* reaction RuCp2* → Ru(cyclo[CCHCHCHCH])(Cp)* + H* on Ru(0001) precovered with 10.1 H per nm², lateral cell area: 1.59 nm²: rev-vdW-DF2 (remark: this method missed its lab check on clean surfaces' barriers; the search may have missed a lower arrangement of the layer) activation energy (E$_a$) relative to the adsorbed reactant state 0.10 eV, difference in gas-referenced transition-state energy between the covered and clean surfaces (covered − clean) 0.10 eV
* the reaction MoO2(C2H5)F* → MoO2(C2H4)F* + H* on Mo(110): RPBE//rev-vdW-DF2 activation energy (E$_a$) relative to the adsorbed reactant state 0.72 eV
* reaction Ti(N(CH3)2)2* → Ti(N(CH3)2)* + N(CH3)2* on Si-terminated C54-TiSi2(111): optB88-vdW//rev-vdW-DF2 (remark: the same calculation in rev-vdW-DF2 missed its lab check) activation energy (E$_a$) relative to the adsorbed reactant state 0.21 eV
* surface reaction NH$_3$* → NH$_2$* + H* over Rh(111) in the presence of 1.9 adsorbed acac groups per nm², 1.57 nm² cell, acac: acetylacetonate: rev-vdW-DF2 (remark: this method missed its lab check on clean surfaces' barriers) activation energy (E$_a$) relative to the adsorbed reactant state 1.48 eV, reverse barrier referenced to the products adsorbed separately 1.16 eV
* CHNH* dissociation into CH* and NH* on the Al-terminated θ-CuAl$_2$(001) surface: optB88-vdW//rev-vdW-DF2 (remark: the same calculation in rev-vdW-DF2 missed its lab check) activation energy (E$_a$) relative to the adsorbed reactant state 0.91 eV
* reaction Ir(Me-amd)(CO)2* → Ir(CO)2* + Me-amd* on Si-terminated IrSi(011) (axes b < a < c), Me-amd: N,N'-dimethylacetamidinate: r2SCAN+rVV10//rev-vdW-DF2 (remark: the same calculation in rev-vdW-DF2 missed its lab check) activation energy (E$_a$) relative to the adsorbed reactant state 0.24 eV, apparent activation barrier, referenced to the gas-phase reactant -3.90 eV
* cleavage of hydrogen from surface-bound W(CH$_3$)$_2$, with W(CH$_2$)(CH$_3$) and H both staying adsorbed, on tetragonal WSi$_2$(112) terminated by silicon: rev-vdW-DF2 (remark: this method missed its lab check; the barrier may be too low, as DFT didn't follow the whole path) activation energy (E$_a$) relative to the adsorbed reactant state 0.65 eV
* cleavage of oxygen from surface-bound MoOI$_2$, with MoI$_2$ and O both staying adsorbed, on tetragonal MoSi$_2$(112) terminated by silicon: r2SCAN+rVV10//rev-vdW-DF2 (remark: the same calculation in rev-vdW-DF2 missed its lab check) activation energy (E$_a$) relative to the adsorbed reactant state 0.42 eV
* CC(CF$_3$)O* → CF$_3$CO* + C* on Ir(111): optB88-vdW//rev-vdW-DF2 (remark: the same calculation in rev-vdW-DF2 missed its lab check) activation energy (E$_a$) relative to the adsorbed reactant state 0.65 eV
* the reaction SiHF2* → SiF2* + H* on Ni/Si-terminated NiSi(111): optB88-vdW//rev-vdW-DF2 (remark: the same calculation in rev-vdW-DF2 missed its lab check) activation energy (E$_a$) relative to the adsorbed reactant state 0.41 eV
* AlHCl* dissociation to AlH* + Cl* on the NiAl(110) surface exposing both Al and Ni: RPBE//rev-vdW-DF2 (remark: the saddle has no imaginary mode on a rigid slab) activation energy (E$_a$) relative to the adsorbed reactant state 0.88 eV
* the reaction C2H2* → 2 CH* on Ni-terminated δ-Ni2Si(100) (axes b < a < c): optB88-vdW//rev-vdW-DF2 (remark: the same calculation in rev-vdW-DF2 missed its lab check; the saddle has no imaginary mode on a rigid slab; the surface itself rearranges; the barrier may be too low, as DFT didn't follow the whole path) activation energy (E$_a$) relative to the adsorbed reactant state 1.59 eV, apparent activation barrier, referenced to the gas-phase reactant -0.38 eV
* the reaction WOI2* → WI2* + O* on W(110): r2SCAN+rVV10//rev-vdW-DF2 (remark: the same calculation in rev-vdW-DF2 missed its lab check; further bonds break past the saddle) activation energy (E$_a$) relative to the adsorbed reactant state 0.66 eV
* elementary step CH$_3$OH* + * → CH$_3$O* + H* on CoSi$_2$(111) with Si termination: optB88-vdW//rev-vdW-DF2 (remark: the same calculation in rev-vdW-DF2 missed its lab check) activation energy (E$_a$) relative to the adsorbed reactant state 0.35 eV, apparent activation barrier, referenced to the gas-phase reactant -0.21 eV